Calculated properties

Q: What does vdW-DF2 give for a neutral Nb vacancy in Nb2PtSi2 [P4/mbm] (30-atom cell)?
A: The density of electronic states g(E) within roughly 0.4 eV on either side of the Fermi level is 0.521 states/eV per atom.

Task: estimate the r2SCAN+SOC result for As substituting for Te (site 1 of 3) in Ba2AlTe4 [No. 11] (sublattice concentration 1/16) (remark: doubtful).
Answer: density of electronic states g(E) within roughly 0.4 eV on either side of the Fermi level 0.193 states/eV per atom

Task: estimate the DFT-r2SCAN result for Ba3FeSn2O9 [No. 164].
Answer: density of electronic states g(E) within roughly 0.4 eV on either side of the Fermi level 0.103 states/eV per atom, degree of spin polarisation around EF 91.77 % and largest atomic spin magnetic moment 3.461 Bohr magnetons

Q: What does BEEF-vdW give for Ge substituting for C (site 6 of 7) in V2Nb3Ta2C7 [No. 160] (x_Ge = 14.3%)?
A: The density of electronic states g(E) within roughly 0.4 eV on either side of the Fermi level is 0.474 states/eV per atom.

Task: estimate the r2SCAN-L result for Au2Ag5Al [Pbam].
Answer: density of electronic states g(E) within roughly 0.4 eV on either side of the Fermi level 0.283 states/eV per atom

Task: estimate the DFT-PBEsol result for Hf substituting for Ca in Ba2CaMg3 [P4/mmm] (1 in 4).
Answer: density of electronic states g(E) within roughly 0.4 eV on either side of the Fermi level 0.956 states/eV per atom

Task: estimate the MS1 result for Ni2In3 [No. 164].
Answer: density of electronic states g(E) within roughly 0.4 eV on either side of the Fermi level 0.342 states/eV per atom

Task: estimate the DFT-PBEsol result for Zn substituting for Al in TiRuRhAl [No. 216] (sublattice concentration 1/8).
Answer: density of electronic states g(E) within roughly 0.4 eV on either side of the Fermi level 0.252 states/eV per atom

Q: What does DFT-HSE06 give for Fe substituting for Pt (next to 12 Pt) in Pt7Cu [No. 225] (sublattice concentration 1/28)?
A: The density of electronic states g(E) within roughly 0.4 eV on either side of the Fermi level is 0.666 states/eV per atom, the degree of spin polarisation around EF is -6.37 % and the largest atomic spin magnetic moment is 3.789 Bohr magnetons.

Q: What does vdW-DF give for Nb substituting for Ta in Ta3W2Mo3 [R-3m] (1 in 12)?
A: The density of electronic states g(E) within roughly 0.4 eV on either side of the Fermi level is 0.559 states/eV per atom.

Task: estimate the DFT-r2SCAN result for Cd substituting for In in Hf2Pd3In [No. 164] (sublattice concentration 1/6).
Answer: density of electronic states g(E) within roughly 0.4 eV on either side of the Fermi level 0.575 states/eV per atom

Task: estimate the r2SCAN-L result for a neutral Ca-site vacancy in CaRuCoSi2 [No. 119] (simulation box of 25 atoms).
Answer: density of electronic states g(E) within roughly 0.4 eV on either side of the Fermi level 0.493 states/eV per atom